Calculated properties

U2CoAl4Ge2 (I4/mmm) by r2SCAN meta-GGA -> ρ_calc 7.74 g/cm^3, energy relative to competing phases -34 meV per atom, cohesive energy of the solid 4.65 eV atom⁻¹, D(E_F) 0.54 per eV per atom
Gd3GaN (Pm-3m) by r2SCAN meta-GGA -> ρ_calc 8.33 g/cm^3, energy relative to competing phases -8 meV per atom, cohesive energy of the solid 4.95 eV atom⁻¹, D(E_F) 0.31 per eV per atom
CaMn2P2 (I4/mmm) by r2SCAN meta-GGA -> ρ_calc 3.85 g/cm^3, energy relative to competing phases 68 meV per atom, cohesive energy of the solid 3.98 eV atom⁻¹
CaNb2O4 (Pmma) by r2SCAN meta-GGA -> ρ_calc 5.51 g/cm^3, energy relative to competing phases 57 meV per atom, cohesive energy of the solid 6.63 eV atom⁻¹
BaIn2Sb4 (Pnma) by r2SCAN+rVV10 -> ρ_calc 6.22 g/cm^3, energy relative to competing phases 1 meV per atom, cohesive energy of the solid 3.17 eV atom⁻¹ [measured: density 6.327 g/cm³ (orthorhombic, calculated from lattice parameters)]
Cd4ZnTe5 (R3m) by r2SCAN meta-GGA -> ρ_calc 5.66 g/cm^3, energy relative to competing phases 14 meV per atom, cohesive energy of the solid 2.26 eV atom⁻¹
YAgSn (P6_3mc) by r2SCAN meta-GGA -> ρ_calc 7.34 g/cm^3, energy relative to competing phases -80 meV per atom, cohesive energy of the solid 4.08 eV atom⁻¹, D(E_F) 0.12 per eV per atom
CaPbTe2 (R-3m) by r2SCAN+rVV10 -> ρ_calc 6.23 g/cm^3, energy relative to competing phases 25 meV per atom, cohesive energy of the solid 3.75 eV atom⁻¹
Ba3Cd2As4 (C2/m) by r2SCAN meta-GGA -> ρ_calc 5.76 g/cm^3, energy relative to competing phases -4 meV per atom, cohesive energy of the solid 3.24 eV atom⁻¹, D(E_F) 0.08 per eV per atom
SrGeSe2 (Pmc21) by r2SCAN meta-GGA -> ρ_calc 5.01 g/cm^3, energy relative to competing phases 50 meV per atom, cohesive energy of the solid 3.96 eV atom⁻¹
Sc6TeSe5 (P-6m2) by r2SCAN meta-GGA -> ρ_calc 5.18 g/cm^3, energy relative to competing phases 27 meV per atom, cohesive energy of the solid 4.99 eV atom⁻¹, D(E_F) 0.54 per eV per atom
HfZrO (Pmn2_1) by r2SCAN meta-GGA -> ρ_calc 10.16 g/cm^3, energy relative to competing phases 36 meV per atom, cohesive energy of the solid 6.89 eV atom⁻¹, D(E_F) 0.29 per eV per atom
Bi3(TeO6)(BO3) (P6_3) by r2SCAN meta-GGA -> ρ_calc 7.67 g/cm^3, energy relative to competing phases -25 meV per atom, cohesive energy of the solid 4.47 eV atom⁻¹
GeF2 (P2_12_12_1) by r2SCAN+rVV10 -> ρ_calc 4.04 g/cm^3, energy relative to competing phases 21 meV per atom, cohesive energy of the solid 4.12 eV atom⁻¹ [measured: density 3.64 g/cm³ (orthorhombic, 298 K), cohesive energy 4.19 eV per atom (heats of formation)]
SrPd2Ag3 (P6/mmm) by r2SCAN meta-GGA -> ρ_calc 8.56 g/cm^3, energy relative to competing phases 8 meV per atom, cohesive energy of the solid 3.44 eV atom⁻¹, D(E_F) 0.29 per eV per atom
SrIr4B4 (P4_2/n) by r2SCAN meta-GGA -> ρ_calc 12.75 g/cm^3, energy relative to competing phases -9 meV per atom, cohesive energy of the solid 6.65 eV atom⁻¹, D(E_F) 0.51 per eV per atom
La7LuTa8O8N16 (Cm), spin polarization neglected by HSE06 hybrid DFT -> ρ_calc 9.38 g/cm^3
NaSb(PO4)2 (R-3) by r2SCAN+rVV10 -> ρ_calc 3.86 g/cm^3, energy relative to competing phases 28 meV per atom, cohesive energy of the solid 4.97 eV atom⁻¹
ε-InSe (P-6m2) by r2SCAN+rVV10 -> ρ_calc 5.47 g/cm^3, energy relative to competing phases -42 meV per atom, cohesive energy of the solid 3.33 eV atom⁻¹ [measured: InSe (rhombohedral, R3m): density 5.59 g/cm³]
Al4GeS4 (Pa-3) by r2SCAN meta-GGA -> ρ_calc 2.68 g/cm^3, energy relative to competing phases -51 meV per atom, cohesive energy of the solid 4.31 eV atom⁻¹
Ba(AsF6)(BF4) (Pnma) by r2SCAN meta-GGA -> ρ_calc 3.44 g/cm^3, energy relative to competing phases -18 meV per atom, cohesive energy of the solid 4.61 eV atom⁻¹
CrSn7O16 (C2) by r2SCANh -> ρ_calc 6.90 g/cm^3, energy relative to competing phases 44 meV per atom
chalcopyrite MgSnAs2 (I-42d) by vdW-DF3-opt2 -> ρ_calc 4.35 g/cm^3, energy relative to competing phases 6 meV per atom
CaZn2 (Imma) by r2SCAN+rVV10 -> ρ_calc 4.66 g/cm^3, energy relative to competing phases -34 meV per atom, cohesive energy of the solid 2.17 eV atom⁻¹, D(E_F) 0.46 per eV per atom